Relaxed structures from a DFT study of a Si dangling bond (backed by two O and one Ge) near the interface of SiO2 on Ge(001)

They can include metastable forms and reference structures, such as a clean host or a free molecule. Learned potentials proposed many of the starting structures, and made any amorphous part.

A reaction's end (Ge96H5O71Si30, net moment 1 μB), relaxed in r2SCAN:
202
Lattice="11.3532 0 0 0 11.3532 0 -0.0758 -0.4005 28.642" pbc="T T T"
O 8.249 8.061 0.007
O 0.021 5.706 0.36
O 5.664 11.224 0.375
Ge 7.07 6.96 0.784
Ge 9.931 10.056 0.833
Ge 10.325 4.363 0.851
Ge 6.725 1.114 1.053
Ge 2.038 1.835 1.12
Ge 3.698 3.669 1.063
Ge 1.204 6.774 1.138
Ge 4.553 10.035 1.06
Ge 8.505 5.485 2.137
Ge 0.095 2.745 2.304
Ge 5.723 8.344 2.324
Ge 11.3 8.531 2.268
Ge 8.461 11.299 2.327
Ge 5.513 2.725 2.387
Ge 2.77 5.458 2.429
Ge 2.909 11.288 2.386
Ge 9.874 7.005 3.622
Ge 9.938 1.355 3.689
Ge 7.076 4.142 3.651
Ge 4.246 6.948 3.712
Ge 1.421 9.851 3.715
Ge 7.125 9.791 3.754
Ge 4.265 1.276 3.9
Ge 1.362 4.129 3.887
Ge 8.503 2.758 5.11
Ge 5.686 5.554 5.122
Ge 11.272 5.617 5.146
Ge 2.83 8.401 5.119
Ge 8.522 8.372 5.149
Ge -0.014 11.262 5.123
Ge 2.811 2.704 5.25
Ge 5.705 11.193 5.212
Ge 9.937 9.817 6.549
Ge 1.372 1.295 6.607
Ge 7.118 1.312 6.564
Ge 4.265 4.151 6.58
Ge 9.879 4.187 6.566
Ge 1.388 7.004 6.556
Ge 7.077 6.977 6.559
Ge 4.229 9.795 6.582
Ge 5.673 2.718 7.987
Ge 11.311 2.757 7.964
Ge 2.816 5.571 7.967
Ge 8.475 5.578 8.002
Ge -0.014 8.417 7.997
Ge 5.653 8.38 7.972
Ge 2.802 11.223 7.99
Ge 8.516 11.234 7.971
Ge 4.231 1.292 9.394
Ge 9.915 1.328 9.371
Ge 1.396 4.149 9.395
Ge 7.075 4.146 9.414
Ge 4.232 6.982 9.393
Ge 9.902 6.994 9.419
Ge 1.387 9.836 9.428
Ge 7.063 9.813 9.373
Ge 5.644 -0.14 10.802
Ge 11.314 -0.058 10.808
Ge 2.805 2.705 10.814
Ge 8.496 2.708 10.8
Ge -0.019 5.564 10.82
Ge 5.637 5.557 10.81
Ge 2.828 8.413 10.8
Ge 8.464 8.425 10.821
Ge 7.078 1.271 12.196
Ge 4.237 4.117 12.216
Ge 9.923 4.101 12.221
Ge 1.411 7.015 12.202
Ge 7.031 6.995 12.234
Ge 9.855 9.912 12.201
Ge 1.378 1.312 12.275
Ge 4.22 9.82 12.254
Ge -0.029 8.524 13.516
Ge 5.673 2.661 13.599
Ge 8.47 5.528 13.564
Ge 2.827 5.557 13.593
Ge 2.772 -0.142 13.688
Ge 8.439 -0.088 13.716
Ge 11.311 2.709 13.726
Ge 5.599 8.393 13.697
Ge 9.937 7.016 14.808
Ge 4.207 1.301 15.044
Ge 7.093 4.079 14.99
Ge 1.361 4.242 15.063
Ge 4.156 6.977 15.111
Ge 1.365 9.787 15.134
Ge 7.004 9.802 15.131
Ge 9.863 1.306 15.193
Ge 0.388 6.205 16.196
Ge 3.063 3.039 16.304
Ge 5.504 5.322 16.32
Ge 8.72 8.488 16.278
Ge 2.249 7.87 16.366
Ge 5.554 -0.112 16.503
Ge 8.787 3.097 16.456
Ge 11.039 10.947 16.534
H 9.86 4.168 16.637
O 9.987 9.566 16.837
O 4.218 4.247 16.917
O 6.678 0.967 17.344
O 6.55 5.702 17.717
O 10.832 6.088 17.735
O 2.41 2.341 17.813
O 8.28 7.735 17.804
H 2.535 8.183 17.832
O 4.605 10.431 17.79
O 8.321 2.76 18.145
O 5.685 8.067 18.131
O 11.299 0.009 18.25
Si 6.954 7.096 18.447
Si 7.003 1.941 18.597
O 1.232 4.529 18.685
O 5.771 2.923 18.917
Si 5.159 9.384 18.904
Si 2.143 3.271 19.103
Si 0.098 5.585 19.138
O 8.926 10.658 19.326
Si 10.531 10.739 19.542
O 3.489 3.892 19.712
O 6.4 9.993 19.717
O 0.757 6.849 19.903
O 4.013 8.921 19.927
O 10.984 9.22 19.86
O 7.212 1.123 19.968
O 10.339 4.863 20.042
Si 5.026 3.72 20.087
O 7.274 6.989 20.052
Si 7.602 10.931 20.2
O 1.466 2.441 20.313
O 5.57 5.206 20.295
O 10.855 0.308 20.832
Si 0.437 8.183 20.761
Si 6.837 5.799 21.074
O 9.548 2.572 21.17
O 8.008 4.697 21.191
Si 9.528 4.187 21.258
Si 3.345 8.427 21.305
O 1.804 8.899 21.255
O 3.336 6.799 21.425
O 5.154 3.026 21.548
O 1.613 4.578 21.828
O 7.835 10.673 21.769
Si 10.43 1.425 21.914
Si 1.562 2.928 21.863
O 11.02 7.706 22.112
Si 2.632 5.722 22.427
O 4.108 9.141 22.54
O 0.342 2.173 22.591
O 2.879 2.45 22.65
O 6.377 6.199 22.579
O 10.245 4.591 22.658
Si 4.235 3.306 22.856
O 9.618 0.695 23.112
O 3.829 4.86 23.104
Si 8.121 0.098 23.158
O 7.114 1.343 23.375
O 1.765 6.633 23.449
O 4.783 0.201 23.539
Si 0.339 7.41 23.563
Si 4.234 10.07 23.86
O 5.041 2.768 24.128
Si 9.886 5.126 24.133
O 8.313 5.403 24.105
Si 6.994 6.301 24.08
Si 5.737 1.317 24.218
O 7.34 7.861 24.237
O 0.545 8.827 24.3
O 10.696 6.489 24.427
O 7.845 10.403 24.354
O 2.78 10.25 24.526
O 5.338 9.426 24.858
Si 6.937 9.225 24.991
O 10.188 4.081 25.336
Si 1.577 9.527 25.313
O 6.152 5.752 25.376
O 6.03 1.056 25.797
O 8.283 2.409 26.06
O 2.247 8.383 26.243
O 0.753 10.582 26.237
H 8.799 7.016 26.251
O 7.35 9.08 26.549
Si 9.221 3.638 26.559
Si 6.847 2.075 26.757
Si 6.577 5.007 26.775
O 6.009 3.484 26.852
O 8.198 4.86 26.939
Si 8.545 8.143 27.138
H 9.795 8.945 27.221
Si 2.474 8.371 27.838
Si 0.802 10.85 27.838
O 10.014 3.221 27.899
O 1.661 0.843 28.096
O 6.066 5.872 28.056
O 7.188 1.491 28.208
O 3.979 8.799 28.218
H 3.971 3.631 28.27
O 2.087 6.918 28.395
O 1.493 9.511 28.494
O 10.751 -0.363 28.634

A reaction's end (Ge96H5O71Si30, net moment 1 μB), relaxed in r2SCAN:
202
Lattice="11.3532 0 0 0 11.3532 0 -0.0758 -0.4005 28.642" pbc="T T T"
O 8.249 8.053 0.008
O 0.019 5.699 0.359
O 5.662 11.218 0.375
Ge 7.068 6.952 0.784
Ge 9.921 10.053 0.83
Ge 10.321 4.357 0.851
Ge 6.719 1.11 1.055
Ge 2.034 1.828 1.12
Ge 3.691 3.664 1.063
Ge 1.199 6.769 1.139
Ge 4.55 10.029 1.059
Ge 8.502 5.477 2.137
Ge 0.092 2.739 2.304
Ge 5.72 8.338 2.323
Ge 11.292 8.527 2.264
Ge 8.455 11.296 2.33
Ge 5.506 2.72 2.387
Ge 2.764 5.453 2.43
Ge 2.905 11.281 2.387
Ge 9.871 6.998 3.622
Ge 9.936 1.349 3.691
Ge 7.073 4.134 3.652
Ge 4.243 6.941 3.712
Ge 1.416 9.843 3.713
Ge 7.122 9.783 3.754
Ge 4.262 1.268 3.9
Ge 1.359 4.121 3.888
Ge 8.499 2.751 5.111
Ge 5.683 5.547 5.122
Ge 11.268 5.61 5.146
Ge 2.825 8.394 5.118
Ge 8.519 8.364 5.149
Ge 11.336 11.254 5.122
Ge 5.701 11.185 5.211
Ge 2.808 2.696 5.251
Ge 9.933 9.81 6.549
Ge 1.368 1.288 6.607
Ge 7.114 1.304 6.565
Ge 4.262 4.144 6.58
Ge 9.875 4.18 6.566
Ge 1.385 6.996 6.555
Ge 7.072 6.97 6.559
Ge 4.225 9.788 6.581
Ge 5.67 2.711 7.987
Ge 11.307 2.75 7.964
Ge 2.813 5.564 7.967
Ge 8.471 5.571 8.002
Ge -0.017 8.41 7.997
Ge 5.649 8.373 7.971
Ge 2.798 11.216 7.99
Ge 8.513 11.226 7.971
Ge 4.228 1.285 9.394
Ge 9.911 1.321 9.37
Ge 1.392 4.141 9.395
Ge 7.072 4.139 9.414
Ge 4.228 6.975 9.393
Ge 9.899 6.986 9.419
Ge 1.384 9.829 9.428
Ge 7.059 9.806 9.373
Ge 5.64 -0.147 10.802
Ge 11.31 -0.066 10.808
Ge 2.801 2.697 10.813
Ge 8.493 2.701 10.8
Ge 5.634 5.549 10.81
Ge -0.023 5.557 10.82
Ge 2.825 8.405 10.8
Ge 8.46 8.418 10.82
Ge 7.074 1.264 12.197
Ge 4.233 4.109 12.216
Ge 9.92 4.093 12.221
Ge 1.407 7.008 12.202
Ge 7.027 6.988 12.234
Ge 9.851 9.904 12.201
Ge 1.374 1.305 12.275
Ge 4.216 9.813 12.254
Ge -0.032 8.516 13.516
Ge 5.669 2.654 13.599
Ge 2.823 5.55 13.592
Ge 8.467 5.521 13.564
Ge 2.769 -0.15 13.687
Ge 8.435 -0.096 13.716
Ge 11.307 2.702 13.726
Ge 5.595 8.385 13.697
Ge 9.934 7.009 14.808
Ge 4.204 1.294 15.044
Ge 7.09 4.071 14.99
Ge 1.357 4.235 15.062
Ge 4.153 6.969 15.111
Ge 1.362 9.78 15.133
Ge 7 9.794 15.131
Ge 9.86 1.298 15.192
Ge 0.385 6.198 16.196
Ge 3.059 3.031 16.303
Ge 5.5 5.314 16.32
Ge 8.716 8.48 16.277
Ge 2.246 7.862 16.366
Ge 5.55 -0.118 16.504
Ge 8.785 3.089 16.455
Ge 11.035 10.94 16.534
H 9.857 4.16 16.637
O 9.984 9.558 16.837
O 4.215 4.238 16.917
O 6.675 0.96 17.346
O 6.543 5.696 17.719
O 10.831 6.081 17.735
O 2.407 2.333 17.812
O 8.279 7.723 17.802
H 2.532 8.177 17.831
O 4.601 10.425 17.791
O 8.319 2.752 18.144
O 5.686 8.065 18.128
O 11.292 0.002 18.25
Si 6.951 7.089 18.446
Si 7.001 1.933 18.598
O 1.232 4.523 18.685
O 5.77 2.917 18.919
Si 5.155 9.378 18.905
Si 2.141 3.263 19.103
Si 0.097 5.577 19.138
O 8.921 10.644 19.327
Si 10.526 10.73 19.542
O 3.487 3.882 19.713
O 6.391 9.988 19.723
O 0.755 6.842 19.904
O 4.009 8.907 19.924
O 10.982 9.212 19.859
O 7.213 1.116 19.968
O 10.338 4.854 20.042
Si 5.024 3.712 20.089
O 7.269 6.984 20.051
Si 7.598 10.923 20.202
O 1.462 2.433 20.312
O 5.567 5.199 20.297
O 10.848 0.3 20.832
Si 0.435 8.176 20.761
Si 6.834 5.793 21.074
O 9.543 2.565 21.171
O 8.006 4.692 21.19
Si 9.526 4.181 21.257
Si 3.343 8.418 21.304
O 1.801 8.891 21.256
O 3.333 6.791 21.427
O 5.152 3.018 21.55
O 1.61 4.57 21.827
O 7.832 10.666 21.771
Si 10.426 1.418 21.914
Si 1.559 2.92 21.863
O 11.017 7.699 22.111
Si 2.628 5.713 22.428
O 4.108 9.135 22.536
O 0.339 2.165 22.59
O 2.876 2.441 22.648
O 6.375 6.193 22.579
O 10.243 4.584 22.658
Si 4.232 3.297 22.857
O 9.615 0.688 23.114
O 3.826 4.851 23.106
Si 8.118 0.091 23.16
O 7.11 1.336 23.377
O 1.76 6.624 23.45
O 4.782 0.192 23.542
Si 0.335 7.402 23.563
Si 4.233 10.06 23.859
O 5.037 2.759 24.13
Si 9.883 5.117 24.134
O 8.31 5.391 24.105
Si 6.992 6.293 24.081
Si 5.734 1.308 24.22
O 7.343 7.852 24.238
O 0.542 8.818 24.3
O 10.69 6.482 24.427
O 7.843 10.395 24.355
O 2.779 10.237 24.525
O 5.338 9.415 24.856
Si 6.936 9.216 24.991
O 10.186 4.073 25.336
Si 1.574 9.518 25.312
O 6.15 5.745 25.376
O 6.027 1.048 25.799
O 8.28 2.401 26.061
O 2.244 8.373 26.244
O 0.753 10.574 26.235
H 8.795 7.005 26.252
O 7.349 9.072 26.55
Si 9.219 3.63 26.559
Si 6.845 2.068 26.758
Si 6.575 5 26.776
O 6.006 3.477 26.853
O 8.196 4.852 26.939
Si 8.544 8.134 27.138
H 9.796 8.932 27.219
Si 2.471 8.363 27.839
Si 0.799 10.842 27.837
O 10.012 3.213 27.899
O 1.657 0.835 28.096
O 6.064 5.867 28.056
O 7.186 1.484 28.21
O 3.976 8.795 28.216
H 3.968 3.624 28.27
O 2.088 6.911 28.399
O 1.489 9.503 28.494
O 10.746 -0.371 28.63

A reaction's end (Ge96H5O71Si30, net moment 1 μB), relaxed in r2SCAN:
202
Lattice="11.3532 0 0 0 11.3532 0 -0.0758 -0.4005 28.642" pbc="T T T"
O 6.533 10.379 0.218
O 0.071 5.696 0.319
Ge 9.708 10.113 0.711
Ge 6.84 6.85 0.798
Ge 10.322 4.417 0.887
Ge 3.596 3.712 1.026
Ge 4.743 10.086 1.022
Ge 6.648 0.927 1.077
Ge 1.957 1.859 1.102
Ge 1.164 6.822 1.159
Ge 8.462 5.531 2.111
Ge 11.139 8.582 2.144
Ge 2.914 -0.029 2.318
Ge 5.439 2.73 2.297
Ge 0.048 2.769 2.342
Ge 8.48 -0.003 2.415
Ge 5.6 8.292 2.393
Ge 2.697 5.474 2.463
Ge 7.023 4.144 3.598
Ge 9.807 7.047 3.603
Ge 1.331 9.881 3.601
Ge 7.088 9.779 3.749
Ge 9.908 1.405 3.759
Ge 4.146 6.935 3.782
Ge 4.222 1.309 3.868
Ge 1.318 4.133 3.918
Ge 8.427 2.788 5.117
Ge 5.638 5.539 5.124
Ge 11.212 5.643 5.13
Ge 2.702 8.428 5.09
Ge 11.315 11.273 5.119
Ge 8.47 8.378 5.165
Ge 5.651 11.202 5.176
Ge 2.775 2.706 5.258
Ge 4.154 9.812 6.538
Ge 9.9 9.825 6.544
Ge 1.338 1.294 6.611
Ge 7.058 1.312 6.555
Ge 4.227 4.146 6.589
Ge 9.818 4.211 6.556
Ge 1.319 7.017 6.558
Ge 7.025 6.972 6.561
Ge 11.259 2.765 7.944
Ge 5.582 8.39 7.94
Ge 5.63 2.713 7.995
Ge 2.769 5.58 7.952
Ge 8.425 5.584 8.011
Ge 11.284 8.423 8.007
Ge 2.762 11.225 7.992
Ge 8.47 11.24 7.955
Ge 7.01 9.814 9.348
Ge 4.192 1.288 9.397
Ge 9.869 1.33 9.356
Ge 1.353 4.148 9.377
Ge 7.034 4.143 9.418
Ge 4.186 6.985 9.381
Ge 9.855 6.993 9.425
Ge 1.348 9.834 9.428
Ge 5.609 -0.143 10.796
Ge 11.271 -0.058 10.795
Ge 2.765 2.708 10.802
Ge 8.46 2.703 10.797
Ge 5.595 5.561 10.806
Ge 11.298 5.556 10.811
Ge 2.789 8.406 10.798
Ge 8.408 8.425 10.806
Ge 7.043 1.268 12.195
Ge 4.2 4.115 12.211
Ge 9.895 4.09 12.213
Ge 1.377 6.999 12.196
Ge 6.992 6.996 12.235
Ge 4.194 9.807 12.245
Ge 9.813 9.9 12.182
Ge 1.342 1.31 12.256
Ge 8.443 5.521 13.548
Ge 11.279 8.499 13.496
Ge 5.639 2.663 13.598
Ge 2.799 5.552 13.598
Ge 2.74 -0.153 13.653
Ge 8.407 -0.102 13.704
Ge 11.288 2.701 13.719
Ge 5.571 8.393 13.712
Ge 9.904 6.996 14.81
Ge 4.165 1.284 15.018
Ge 7.08 4.077 14.984
Ge 1.333 4.233 15.068
Ge 4.139 6.964 15.123
Ge 1.346 9.758 15.083
Ge 6.982 9.807 15.147
Ge 9.849 1.274 15.169
Ge 0.361 6.194 16.207
Ge 3.043 3.021 16.29
Ge 5.505 5.315 16.338
Ge 8.688 8.463 16.286
Ge 8.792 3.078 16.415
Ge 2.222 7.864 16.357
Ge 5.516 -0.096 16.5
Ge 11.033 10.897 16.484
H 9.875 4.143 16.577
O 10 9.505 16.815
O 4.233 4.204 16.873
O 6.575 1.055 17.33
O 2.443 2.351 17.827
O 6.491 5.673 17.79
O 10.828 6.06 17.755
O 8.25 7.696 17.809
H 2.494 8.217 17.817
O 4.572 10.418 17.774
O 8.35 2.743 18.107
O 5.658 8.047 18.122
O 0.018 -0.065 18.188
Si 6.923 7.08 18.478
Si 7.004 1.986 18.584
O 1.191 4.479 18.75
Si 5.152 9.379 18.882
O 5.859 3.041 18.969
Si 2.21 3.29 19.119
Si 0.103 5.591 19.168
O 8.961 10.678 19.204
Si 10.56 10.738 19.484
O 3.545 4.022 19.625
O 6.433 9.997 19.62
O 7.23 1.121 19.921
O 0.789 6.876 19.88
O 10.982 9.239 19.923
O 4.046 8.923 19.951
Si 5.04 3.778 20.125
O 10.337 4.945 20.121
O 7.241 7.019 20.088
Si 7.641 10.929 20.095
O 1.67 2.394 20.352
O 5.575 5.231 20.513
O 10.863 0.392 20.711
Si 0.467 8.184 20.779
O 9.54 2.628 21.166
Si 6.862 5.885 21.2
Si 9.543 4.238 21.328
O 8.034 4.785 21.312
Si 3.375 8.408 21.32
O 1.837 8.898 21.272
O 3.344 6.782 21.445
O 5.051 2.949 21.517
O 7.917 10.633 21.646
Si 10.444 1.456 21.841
O 1.676 4.547 21.822
Si 1.626 2.9 21.893
O 11.069 7.662 22.125
Si 2.675 5.69 22.45
O 0.353 2.175 22.54
O 4.168 9.072 22.561
O 10.278 4.566 22.739
O 6.479 6.38 22.709
O 2.866 2.441 22.809
Si 4.252 3.268 22.892
Si 8.197 0.031 23.045
O 9.674 0.666 23.023
O 3.889 4.839 23.12
O 7.171 1.252 23.302
O 4.829 0.139 23.507
O 1.782 6.555 23.488
Si 0.369 7.362 23.584
Si 4.346 9.995 23.876
O 5.142 2.716 24.101
Si 5.807 1.247 24.158
Si 9.894 5.1 24.211
O 8.307 5.296 24.185
Si 7.039 6.268 24.244
O 7.996 10.27 24.178
O 0.636 8.781 24.295
O 10.686 6.487 24.455
O 2.918 10.142 24.601
O 7.532 7.736 24.669
O 5.515 9.374 24.822
Si 7.12 9.239 25.042
Si 1.653 9.468 25.33
O 10.196 4.083 25.438
O 6.105 5.649 25.444
O 6.113 0.938 25.723
O 8.317 2.344 26.142
O 0.822 10.56 26.196
O 2.246 8.327 26.317
Si 9.193 3.624 26.63
O 7.585 9.531 26.557
Si 6.863 1.941 26.754
Si 6.503 4.876 26.84
H 10.483 7.932 26.783
O 6.001 3.325 26.852
O 8.135 4.828 26.991
H 10.539 7.409 27.31
Si 0.747 10.839 27.793
Si 2.515 8.436 27.902
O 9.966 3.211 27.981
O 1.509 0.881 28.089
Si 7.669 9.14 28.101
O 7.084 1.237 28.177
H 3.827 3.697 28.232
O 5.866 5.553 28.179
O 4.025 8.953 28.17
O 7.585 7.555 28.317
O 10.622 10.897 28.436
O 1.496 9.565 28.517
O 2.226 7.006 28.568

A reaction's end (Ge96H5O71Si30, net moment 1 μB), relaxed in r2SCAN:
202
Lattice="11.3532 0 0 0 11.3532 0 -0.0758 -0.4005 28.642" pbc="T T T"
O 0.232 5.469 0.362
O 5.681 11.172 0.386
Ge 9.777 10.229 0.606
Ge 6.923 6.865 0.801
Ge 10.326 4.337 0.879
H 10.138 7.597 0.851
Ge 6.698 1.112 1.039
Ge 4.512 10.026 1.046
Ge 2.017 1.834 1.103
Ge 3.656 3.679 1.05
Ge 1.222 6.72 1.139
Ge 10.996 8.396 1.961
Ge 8.481 5.481 2.132
Ge 0.059 2.697 2.309
Ge 5.641 8.309 2.326
Ge 8.432 11.308 2.309
Ge 5.467 2.716 2.354
Ge 2.86 11.273 2.362
Ge 2.771 5.444 2.467
Ge 7.053 4.103 3.623
Ge 9.819 6.975 3.634
Ge 1.318 9.794 3.595
Ge 9.913 1.316 3.696
Ge 7.101 9.754 3.711
Ge 4.22 6.921 3.754
Ge 4.234 1.251 3.876
Ge 1.33 4.097 3.876
Ge 8.463 2.718 5.095
Ge 5.675 5.514 5.12
Ge 11.243 5.592 5.137
Ge 2.741 8.375 5.073
Ge 8.482 8.35 5.147
Ge 11.311 11.204 5.093
Ge 2.785 2.674 5.235
Ge 5.678 11.16 5.174
Ge 9.844 4.154 6.543
Ge 4.176 9.768 6.531
Ge 9.905 9.787 6.54
Ge 1.343 1.254 6.578
Ge 7.081 1.275 6.551
Ge 4.241 4.119 6.569
Ge 7.048 6.948 6.557
Ge 1.353 6.975 6.55
Ge 11.281 2.722 7.938
Ge 5.603 8.354 7.942
Ge 5.646 2.686 7.977
Ge 2.793 5.544 7.951
Ge 8.45 5.546 7.991
Ge 11.305 8.385 7.99
Ge 2.775 11.193 7.968
Ge 8.486 11.205 7.957
Ge 7.026 9.784 9.349
Ge 4.204 1.26 9.379
Ge 9.885 1.3 9.354
Ge 1.371 4.115 9.371
Ge 7.049 4.118 9.405
Ge 4.204 6.954 9.381
Ge 9.876 6.959 9.41
Ge 1.363 9.806 9.413
Ge 11.289 -0.086 10.79
Ge 2.784 2.679 10.795
Ge 8.474 2.681 10.789
Ge 5.615 5.536 10.802
Ge 11.316 5.53 10.804
Ge 2.804 8.384 10.789
Ge 8.43 8.393 10.799
Ge 5.62 11.188 10.788
Ge 7.051 1.25 12.187
Ge 4.215 4.091 12.205
Ge 9.907 4.071 12.207
Ge 1.392 6.98 12.189
Ge 7.01 6.974 12.232
Ge 4.204 9.789 12.24
Ge 9.828 9.877 12.177
Ge 1.358 1.286 12.254
Ge 8.46 5.503 13.548
Ge 11.3 8.487 13.492
Ge 5.655 2.647 13.599
Ge 2.811 5.531 13.589
Ge 2.755 -0.171 13.659
Ge 8.416 -0.119 13.694
Ge 11.301 2.684 13.711
Ge 5.585 8.378 13.704
Ge 9.921 6.987 14.801
Ge 4.179 1.273 15.022
Ge 7.092 4.065 14.988
Ge 1.344 4.217 15.062
Ge 4.147 6.95 15.109
Ge 1.354 9.75 15.094
Ge 6.989 9.798 15.144
Ge 9.853 1.265 15.159
Ge 0.374 6.183 16.198
Ge 3.05 3.009 16.294
Ge 5.509 5.307 16.331
Ge 8.703 8.459 16.271
Ge 8.801 3.064 16.423
Ge 2.236 7.849 16.352
Ge 5.533 -0.097 16.51
Ge 11.03 10.901 16.488
H 9.887 4.127 16.581
O 9.994 9.514 16.827
O 4.243 4.192 16.872
O 6.593 1.043 17.352
O 10.838 6.059 17.745
O 2.448 2.35 17.835
O 6.481 5.682 17.786
O 8.264 7.676 17.784
H 2.52 8.19 17.812
O 4.585 10.433 17.79
O 8.364 2.733 18.117
O 5.681 8.076 18.116
O -0.023 -0.019 18.19
Si 6.931 7.088 18.462
Si 7.018 1.979 18.605
O 1.208 4.491 18.743
Si 5.162 9.391 18.897
O 5.872 3.036 18.985
Si 2.217 3.296 19.122
Si 0.116 5.6 19.16
O 8.95 10.659 19.262
Si 10.553 10.76 19.497
O 3.556 4.02 19.628
O 6.423 10.007 19.67
O 0.803 6.89 19.863
O 11.016 9.264 19.893
O 7.243 1.126 19.951
O 4.048 8.923 19.951
Si 5.051 3.787 20.131
O 10.35 4.954 20.112
O 7.255 7.035 20.069
Si 7.634 10.931 20.152
O 1.663 2.415 20.359
O 5.585 5.247 20.494
O 10.854 0.408 20.731
Si 0.479 8.201 20.758
O 9.541 2.654 21.189
Si 6.869 5.906 21.18
Si 9.554 4.266 21.328
O 8.044 4.811 21.306
Si 3.382 8.431 21.331
O 1.841 8.911 21.275
O 5.06 2.985 21.539
O 3.358 6.807 21.459
O 7.889 10.647 21.713
O 1.677 4.575 21.826
Si 10.44 1.476 21.862
Si 1.623 2.927 21.9
O 11.058 7.683 22.092
Si 2.669 5.722 22.458
O 0.353 2.198 22.552
O 4.164 9.12 22.568
O 10.292 4.622 22.731
O 6.476 6.417 22.679
O 2.866 2.47 22.811
Si 4.248 3.304 22.906
O 9.666 0.691 23.047
Si 8.181 0.074 23.098
O 3.878 4.872 23.139
O 7.166 1.309 23.323
O 4.834 0.186 23.526
O 1.769 6.603 23.477
Si 0.361 7.42 23.557
Si 4.329 10.048 23.884
O 5.13 2.761 24.124
Si 5.804 1.297 24.185
Si 9.907 5.17 24.197
O 8.32 5.375 24.165
Si 7.043 6.333 24.209
O 0.613 8.864 24.226
O 7.96 10.365 24.286
O 10.684 6.563 24.45
O 7.507 7.816 24.618
O 2.892 10.211 24.586
O 5.473 9.426 24.858
Si 7.071 9.291 25.094
Si 1.621 9.521 25.289
O 10.222 4.157 25.422
O 6.116 5.716 25.413
O 6.113 1.003 25.754
O 8.305 2.443 26.046
O 2.195 8.338 26.236
O 0.796 10.6 26.181
Si 9.201 3.685 26.591
Si 6.888 2.034 26.737
H 9.583 7.98 26.659
O 7.489 9.44 26.657
O 6.012 3.413 26.845
Si 6.525 4.956 26.81
O 8.159 4.904 26.958
Si 8.572 8.608 27.539
Si 2.431 8.366 27.829
Si 0.811 10.875 27.781
O 9.936 3.212 27.941
O 1.706 0.835 28.069
O 5.916 5.689 28.13
O 7.221 1.419 28.179
O 3.931 8.841 28.18
H 3.918 3.639 28.256
O 2.104 6.913 28.417
O 10.738 -0.255 28.512
O 7.842 7.551 28.486
O 1.421 9.503 28.456
